Q: What does r2SCAN give for the 96 O atoms in amorphous InGaZnO4 of low density (4.75 g/cm³) (defect-free, quenched sample 6) (remark: such values missed their lab check; a learned potential made the glass)?
A: The mean size of the quadrupole coupling C_Q of ¹⁷O (over all) is 4.32 MHz, the mean size of the quadrupole coupling C_Q of ¹⁷O (over the 70 bonded to 3 metals) is 4.96 MHz and the mean size of the quadrupole coupling C_Q of ¹⁷O (over the 26 bonded to 4 metals) is 2.57 MHz.